DFT results

1. SnZr3P (space group No. 63): r²SCAN mean Zr Bader volume 17.4 Å^3, mean Sn Bader volume 31.8 Å^3, mean P Bader volume 23.4 Å^3